We ran PBEsol on CaRu4Sb12 (Im-3) and found that its longitudinal acoustic velocity (polycrystalline average) is 4.459 km/s, its transverse acoustic velocity v_T in polycrystalline form is 2.336 km/s and its elastic-constant Debye temperature T_D is 267.8 K.
We ran sX-LDA on Ag2ZnGeSe3Te (Ama2, No. 40) and found that its calculated E_gap is 0.00 eV.
We ran HSE06 on VIrCoGe (P4mm, No. 99) and found that its D(E) averaged from about 0.2 eV below to about 0.2 eV above E_F is 0.612 states/eV per atom and its ⟨v_F⟩ is 3.178 10⁵ m/s.
We ran r2SCAN on YSc2SnC (P4/mmm, No. 123) and found that its enthalpy of formation is -0.88 eV per atom.
When wurtzite ZnS (P63mc, No. 186) (starting prototype: wurtzite) is calculated with r2SCAN, the mass density is 4.130 g/cm3, the average nearest-neighbor distance ⟨d_NN⟩ is 2.334 angstrom, the a is 3.806 angstrom, the c-axis lattice parameter is 6.246 angstrom and the shortest Zn–X distance (X any atom) is 2.334 angstrom. In the lab, it shows a density of 4.089 g/cm³ (wurtzite 2H, X-ray density) and a = 3.814, c = 6.257 Å (wurtzite).
We ran LAK on BaYLiTe3 (P21/m, No. 11) (in the BaYLiSe3 lattice) and found that its directionally averaged hole effective mass (harmonic mean) is 0.491 mₑ.
We ran HSE06 on Al7P2As3Bi2 (R3m, No. 160) and found that its calculated E_gap is 0.28 eV.
When BeZnSi2As4 (C2, No. 5) is calculated with HSE06, the calculated E_gap is 1.71 eV.
When Mg4CuO5 (I4/m, No. 87) is calculated with r2SCAN, the D(E) averaged from about 0.2 eV below to about 0.2 eV above E_F is 0.284 states/eV per atom, the spin polarization near E_F is -99.99 % and the largest local spin magnetic moment μ_spin is 0.633 μB.
When CdZn3Se2Te2 (Pmm2, No. 25) is calculated with PBEsol, the average electron effective mass is 0.07 mₑ.
We ran r2SCAN on ZnMn2GeO6 (R3, No. 146) and found that its average electron effective mass is 1.38 mₑ.
We ran rVV10 on C10H6F6N2O2 (P-1, No. 2) (at 6 GPa) (remark: doubtful: the cell isn't fully relaxed) and found that its directionally averaged hole effective mass (harmonic mean) is 2.530 mₑ.
When C18H10Cl2O2S2 (P-1, No. 2) (at 4 GPa) is calculated with mBJ, the average electron effective mass is 4.32 mₑ.
When C10H4N4S4 (P21/c, No. 14) (at 6 GPa) is calculated with LDA, the directionally averaged hole effective mass (harmonic mean) is 0.849 mₑ.
When Ce2CoRuSi2 (P-4m2, No. 115) is calculated with r2SCAN, the calculated E_gap is 0.00 eV.
We ran r2SCAN on Cu2Se3 (Immm) and found that its enthalpy of formation is 0.05 eV per atom.
When YScTe4 (C2/m, No. 12) is calculated with PET-OMAD-S (machine-learned potential), the bulk modulus B_0 is 50 GPa.
When CH4N2Se (P21/c) is calculated with HSE06+D3, the mass density is 1.957 g/cm3, the average nearest-neighbor distance ⟨d_NN⟩ is 1.160 angstrom, the a is 4.342 angstrom, the cell length b is 7.305 angstrom, the c-axis lattice parameter is 13.32 angstrom and the conventional unit cell angle β is 98.64 deg.
When SrPtPb (P-6m2, No. 187) is calculated with SCAN+rVV10 (remark: doubtful: it includes the strain energy of another functional's geometry), the total-energy difference E − E_P213 is -15.84 meV atom⁻¹.
We ran rev-vdW-DF2 on PdSBr (C2/m, No. 12) (+3% biaxial (001) strain at constant perpendicular cell length) and found that its calculated E_gap is 0.47 eV.
We ran PBEsol on Sr2GeO2Te2 (C2/m) (at 6 GPa) and found that its calculated E_gap is 0.56 eV.
When Cs2Ba2STe2 (C2/m, No. 12) is calculated with PBEsol, the directionally averaged hole effective mass (harmonic mean) is 0.521 mₑ.
We ran r2SCAN on FePt6Pd (Pmm2) (remark: doubtful: it includes the strain energy of another functional's geometry) and found that its enthalpy of formation is -0.08 eV per atom.
We ran PBEsol+DMFT on MnRuRhGe (F-43m) (-1% biaxial strain in the (001) plane) and found that its largest long-lived d-shell local moment in the paramagnetic state is 3.637 μB and its largest instantaneous d-shell magnetic moment is 3.788 μB.